compound & space group & system & theory & remark & result & observed \\
\hline
hexagonal Cu$_6$TaTi$_2$ & #191 & at 4.5 gigapascals & r²SCAN & - & density of states within about 0.2 eV of the Fermi level 0.453 states/eV per atom & - \\
tetragonal Ga$_2$CuTa & #123 & - & AM05 & - & density of states within about 0.2 eV of the Fermi level 0.225 states/eV per atom; mean Fermi velocity 7.463 10⁵ m/s & - \\
LaW2SiGeC & P4mm & on the lattice of LaCr2SiGeC & r²SCAN & - & density of states within about 0.2 eV of the Fermi level 0.471 states/eV per atom; shear modulus (Hill average) 133.6 GPa; Young's modulus (Hill average) 339.5 GPa; elastic constant C11 523.1 GPa; elastic constant C12 145.6 GPa; elastic constant C13 160.1 GPa & - \\
cubic MnTaVGe & #216 & - & LDA & - & density of states within about 0.2 eV of the Fermi level 1.227 states/eV per atom; mean Fermi velocity 2.500 10⁵ m/s & - \\
tetragonal GaFeCr$_2$N & #123 & biaxial ε$_∥$ = -1.2%, (001) plane & r²SCAN & - & density of states within about 0.2 eV of the Fermi level 0.670 states/eV per atom; spin polarisation near the Fermi level -14.34 %; largest spin moment on one atom 2.236 μB; orbital moment of the most magnetic element 0.061 μB; energy relative to the unstrained cell 2.939 meV/atom; mean in-plane stress, positive in tension -3.200 GPa & - \\
Ti4SnC2Se & P-6m2 & at 20 GPa & r²SCAN & - & density of states within about 0.2 eV of the Fermi level 0.370 states/eV per atom & - \\
tetragonal Ga$_4$CuNi$_5$ & #123 & biaxial ε$_∥$ = -2.4%, (001) plane & r²SCAN & - & density of states within about 0.2 eV of the Fermi level 0.452 states/eV per atom; mean in-plane stress, positive in tension -2.047 GPa & - \\
tetragonal Mn$_5$WTi$_4$ & #123 & - & r²SCAN & doubtful & density of states within about 0.2 eV of the Fermi level 0.636 states/eV per atom; spin polarisation near the Fermi level -66.24 %; shear modulus (Hill average) 86.45 GPa; Young's modulus (Hill average) 218.6 GPa; elastic constant C11 324.0 GPa; elastic constant C12 87.25 GPa & - \\
tetragonal NiLa$_2$O$_4$ & #139 & under +3.6% shear between [100] and [001] & vdW-DF-cx & not the ground state & density of states within about 0.2 eV of the Fermi level 0.238 states/eV per atom; spin polarisation near the Fermi level -19.57 %; largest spin moment on one atom 0.659 μB & unstrained NiLa2O4 (phase not stated): ordered moment 1.68 μB (for Ni, neutron diffraction) \\
tetragonal Ga$_4$Cu$_2$VZr & #99 & uniaxial [100] strain of +3% & HSE12s & - & density of states within about 0.2 eV of the Fermi level 0.403 states/eV per atom & - \\
monoclinic AgAu$_6$Nb & #12 & uniaxial [001] strain of -2.4% & r²SCAN-L & - & density of states within about 0.2 eV of the Fermi level 0.469 states/eV per atom & - \\
monoclinic Zn$_4$Ru$_2$Lu$_3$ & #12 & - & r²SCAN & - & density of states within about 0.2 eV of the Fermi level 0.445 states/eV per atom; shear modulus (Hill average) 33.90 GPa; Young's modulus (Hill average) 90.87 GPa; Poisson's ratio (Hill average) 0.340; longitudinal speed of sound in a polycrystal 3.709 km/s; transverse speed of sound in a polycrystal 1.826 km/s & - \\
orthorhombic CoYGe$_2$ & #63 & - & HSE & - & density of states within about 0.2 eV of the Fermi level 0.330 states/eV per atom; shear modulus (Hill average) 50.63 GPa; Young's modulus (Hill average) 132.8 GPa; Poisson's ratio (Hill average) 0.311; longitudinal speed of sound in a polycrystal 5.132 km/s; transverse speed of sound in a polycrystal 2.687 km/s & - \\
hexagonal Co$_3$Rh & #187 & - & LDA & doubtful: the average over energy may be far from the value at the Fermi level itself, and can even change the other way & density of states within about 0.2 eV of the Fermi level 1.297 states/eV per atom & - \\
tetragonal Al$_5$FeHf & #123 & - & WC & - & density of states within about 0.2 eV of the Fermi level 0.388 states/eV per atom & - \\
Cu5SnSi & P4/mmm & - & LDA & - & density of states within about 0.2 eV of the Fermi level 0.291 states/eV per atom & - \\
HfZr2PtAu2Al3 & Amm2 & -3% biaxial strain in the (001) plane & r²SCAN & - & density of states within about 0.2 eV of the Fermi level 0.322 states/eV per atom; energy relative to the unstrained cell 28.32 meV/atom; mean in-plane stress, positive in tension -8.395 GPa & - \\
orthorhombic Al$_4$NiPtAgIr & #47 & - & r²SCAN & - & density of states within about 0.2 eV of the Fermi level 0.306 states/eV per atom & - \\
monoclinic MoWY$_2$Ge$_2$C & #8 & - & MGGAC & doubtful: the average over energy may be far from the value at the Fermi level itself, and can even change the other way & density of states within about 0.2 eV of the Fermi level 0.255 states/eV per atom & - \\
tetragonal HgPb$_3$Te$_4$ & #123 & at 6 gigapascals & SCAN & doubtful: the average over energy may be far from the value at the Fermi level itself, and can even change the other way & density of states within about 0.2 eV of the Fermi level 0.298 states/eV per atom & - \\
tetragonal Ta$_5$Mo$_3$ & #123 & - & MVS & - & density of states within about 0.2 eV of the Fermi level 0.885 states/eV per atom & - \\
orthorhombic In$_4$AuAgYb$_2$ & #38 & uniaxial [010] strain of -3% & LDA & doubtful & density of states within about 0.2 eV of the Fermi level 0.339 states/eV per atom & - \\
tetragonal Ir$_3$Si & #140 & - & GGA-PBEsol & doubtful: the average over energy may be far from the value at the Fermi level itself, and can even change the other way & density of states within about 0.2 eV of the Fermi level 0.553 states/eV per atom & - \\
tetragonal SnNiCo$_2$ & #123 & lattice fixed to that of Co$_2$NiGa & LDA & - & density of states within about 0.2 eV of the Fermi level 1.281 states/eV per atom; mean Fermi velocity 1.901 10⁵ m/s; spin polarisation near the Fermi level -30.75 %; largest spin moment on one atom 0.671 μB & - \\
trigonal nickel diselenide (NiSe$_2$) & #164 & - & r²SCAN+rVV10 & - & density of states within about 0.2 eV of the Fermi level 0.444 states/eV per atom; mean Fermi velocity 4.670 10⁵ m/s; energy relative to the pyrite structure -57.62 meV/atom & - \\
monoclinic Ti$_2$Se$_3$ & #11 & - & r²SCAN & doubtful: the average over energy may be far from the value at the Fermi level itself, and can even change the other way & density of states within about 0.2 eV of the Fermi level 0.424 states/eV per atom & - \\
tetragonal AlFe$_3$Ti$_2$ & #123 & - & rMS-RPBEl & - & density of states within about 0.2 eV of the Fermi level 0.709 states/eV per atom & - \\
orthorhombic PdO$_2$F & #20 & biaxial ε$_∥$ = -3%, (010) plane & GGA-PBEsol & - & density of states within about 0.2 eV of the Fermi level 0.474 states/eV per atom; energy relative to the unstrained cell 10.21 meV/atom; mean in-plane stress, positive in tension -5.070 GPa & - \\
Hf2MnRu3 & R-3m & - & r²SCAN & - & density of states within about 0.2 eV of the Fermi level 0.627 states/eV per atom; spin polarisation near the Fermi level 12.19 %; largest spin moment on one atom 3.207 μB & - \\
Cu3BiSe4 & C2/m & - & r²SCAN & - & density of states within about 0.2 eV of the Fermi level 0.402 states/eV per atom & - \\
orthorhombic WNb & #38 & +1.6% strain along the [001] axis, no transverse cell relaxation & r²SCAN & - & density of states within about 0.2 eV of the Fermi level 0.657 states/eV per atom; energy relative to the unstrained cell 3.637 meV/atom; uniaxial stress, positive in tension 4.816 GPa & - \\
tetragonal Ir$_6$CrHf & #123 & - & HSE & - & density of states within about 0.2 eV of the Fermi level 0.522 states/eV per atom; spin polarisation near the Fermi level 10.14 %; largest spin moment on one atom 2.707 μB & - \\